Within optB88-vdW//r2SCAN+rVV10, the reaction Ru(tmm)(CO)3 → Ru(tmm)(CO)2* + CO* (Ru(tmm)(CO)3 = tricarbonyl(trimethylenemethane)ruthenium) at a full inhibitor layer of (dimethylamino)trimethylsilane (bound by SiMe3(NMe2) → SiC5H14N* + ½ H2; 1.9 per nm²) on clean Ru(0001) (1.57 nm² cell) (remark: not checked against measurements; the inhibitors move aside, over an unknown barrier) is found to have a reaction energy (from the separated reactants to the adsorbed products) of -2.32 eV.
the reaction MoH2(Cp)* → MoH(Cp)* + H* on Mo(110) was studied in r2SCAN+rVV10//rev-vdW-DF2 (remark: this method puts whole depositions too far uphill), where its reaction energy (each species adsorbed separately) equals -0.14 eV.